DFT results

Q: What does DFT-r2SCAN give for Al₅CuZr₂ in Pbam?
A: The shear modulus is 88 GPa and the Young's modulus E is 210 GPa.

Q: What does r2SCAN+rVV10 give for NbScTe₅ in P2₁/m?
A: The atomic volume is 29 Å^3/atom.